At the r2SCAN (our DFT code, on a learned potential's structure, transmission mesh ang: 180) level, a Σ7(123) grain boundary in Ir shows a specific resistance of 0.69 fΩ m².
At the HSE06 (Psi4) level, the reaction in which SiH(NH2) inserts into the bond between H3Si and iodine shows a binding energy of the complex of 9.80 kJ/mol, an insertion barrier of 8.49 kJ/mol and a reaction energy of -170.93 kJ/mol.
At the a tunnelling model on r2SCAN (our DFT code, on VASP's structure) level, the amorphous Ti0.50Si0.50 contact to Si with Ga substituted for Si at film site 6 (neighbours: 7 Ti, sample 15) shows a log10 of the contact resistivity in Ω cm² of -8.95.
At the r2SCAN (VASP, on a learned potential's structure, mesh ang: 32) level, the B-segregated Σ13(510) tungsten grain boundary (interstitial position 1) shows a segregation energy per defect of -4.39 eV.
According to PET-MAD (a learned potential), an O adlayer on a monolayer Hf film atop Rh on the Sc(0001) substrate has a O adsorption energy at 1/4 ML of -7.34 eV, a O adsorption energy from 1/4 to 1/2 ML of -7.06 eV, a O adsorption energy from 1/2 to 1 ML of -6.73 eV and a upright O vibration at 1/4 ML of 432 cm⁻¹.
At the a tunnelling model on r2SCAN (VASP, relaxed) level, the phosphorus impurity occupying silicon site 1 in plane 3, surrounded by 4 Si, at an amorphous Ti0.33Si0.67 contact on silicon (sample 4) shows a log10 of the contact resistivity in Ω cm² of -9.51.
At the BEEF-vdW (Quantum ESPRESSO, free layers: 2, k points: 12, layers: 4) level, an oxygen adlayer on Rh(111) shows a O adsorption energy at 1/4 ML of -1.80 eV, a change in work function at 1/4 ML of 0.65 eV and a upright O vibration at 1/4 ML of 456 cm⁻¹.
At the PET-MAD (a learned potential, unrelaxed) level, Sb at film void site 3 (neighbors Ti ×2, Ge ×3, Si ×4) in a-Ti0.50(Si,Ge)0.50/Si0.5Ge0.5 contact stack sample #4 shows a segregation energy from the bulk of 8.13 eV.